We ran HSE on Rb$_2$AuInI$_6$ [C2/m] and found that its theoretical energy gap is 1.43 eV.